Q: What does r²SCAN shifted to the HSE06 gap give for O4Tl2W [P-3m1]?
A: The index of refraction at 589 nm for light polarized perpendicular to the c-axis is 2.13 and the refractive index along the c axis at 589 nm is 2.12.
In the lab, O4Tl2W (phase not stated) shows a refractive index of 2.08 (at 589 nm).

Q: What does r²SCAN give for CoFeZr2 [Fm-3m]?
A: The distance between the nearest zirconium and cobalt atoms is 2.77 Å and the distance between the nearest zirconium and iron atoms is 2.77 Å.

Task: estimate the r²SCAN+rVV10 result for C4H7N3O2 [P21/c].
Answer: electron effective mass along an axis tilted 8 degrees from [10−1] 4.4 m₀, electron effective mass along b 6.1 m₀ and electron effective mass along an axis tilted 6 degrees from [101] 11 m₀

Q: What does r²SCAN give for Sc2Mn2Ni15 [R-3m]?
A: The ωp is 3.29 eV, the Fermi-surface rms average of vF is 2.39 ×10⁵ m/s, the ρ0λ product is 14.1 ×10⁻¹⁶ Ω m², the lowest plasma frequency ωp is 3.11 eV, the maximum plasma energy ħω_p is 3.63 eV and the electrical resistivity times electron mean free path (ρ·λ) for transport along the best axis is 11.5 ×10⁻¹⁶ Ω m².

Q: What does r²SCAN give for ordered Cs0.25Na0.5Li0.25F [Cmcm]?
A: The me*[001] is 0.50 m₀, the conduction-band effective mass along a is 0.53 m₀ and the electron effective mass along b is 0.61 m₀.

Q: What does r²SCAN give for Ga2Rh5Y3 [P4/mbm]?
A: The lightness in the CIE L*a*b* color space is 78, the a* (CIELAB colour) is 0.00, the b* (CIELAB color) is 16 and the colour coordinate C* (CIELAB) is 16.

Task: estimate the r²SCAN+rVV10 result for Cl3Cs2Li [C2/c].
Answer: volume per atom 33 Å^3/atom

Q: What does r²SCAN give for B2Co13Nd3 [P6/mmm]?
A: The density of electronic states at εF is 0.89 per eV per atom.

Task: estimate the r²SCAN result for Ba2MgAg6Zn [C2/m].
Answer: Ba 5d partial density of states at the Fermi level per eV per Ba atom 1.00, Ag 4d partial density of states at the Fermi level per eV per Ag atom 0.048 and Zn 3d partial density of states at the Fermi level per eV per Zn atom 0.010

Q: What does r²SCAN+rVV10 give for Bi4PdRh3Sr2 [P-4m2]?
A: The width of the hyperbolic region is 0.00 eV and the average interband ε₂ between 800 and 2500 nm is 33.

Task: estimate the r²SCAN result for ordered V3Ga0.25Al0.75 [Pmmm].
Answer: max. atomic-sphere spin moment ms 1.12 μB

Q: What does r²SCAN+rVV10 give for C20H18I2N2O6Pd [P-1]?
A: The principal component of the electric field gradient at the nitrogen site is -1.73 ×10²¹ V/m², the asymmetry parameter η of the N EFG tensor is 0.77, the abs(CQ) for N is 0.856 MHz, the highest ν_NQR(N) is 0.808 MHz, the principal component of the electric field gradient at the iodine site is 71.0 ×10²¹ V/m² and the asymmetry parameter η of the I EFG tensor is 0.16.